Computed values

crystal, space group, system, method, remark, result
BaPbSn2O6, Amm2, +2% biaxial strain in the (001) plane, SevenNet-l3i5 (machine-learned potential), -, E(ε) − E(0) 9.400 meV atom⁻¹; avg. in-plane stress (+ = tension) 5.026 GPa
bismuth antimonate, Cmmm, biaxially strained by +0.8% in the (001) plane, MACE-MPA-0 (machine-learned potential), -, E(ε) − E(0) 1.409 meV atom⁻¹; avg. in-plane stress (+ = tension) 1.902 GPa
Ti2PdZn, P4/mmm, -, PET-OMAD-S (machine-learned potential), doubtful: it relaxed to a cell whose proportions differ from the given one's by over 8%, lowest optical phonon frequency at Γ (imaginary shown as negative) 127.9 cm⁻¹
marcasite iron ditelluride, Pnnm, "+2% [010] uniaxial strain, lateral dimensions fixed", PBE, -, lowest optical phonon frequency at Γ (imaginary shown as negative) 108.8 cm⁻¹